Simulation summary

## Ti3V2S2Se8 [P3m1]
PBE results
magnetic moment per atom: 0.06 Bohr magnetons per atom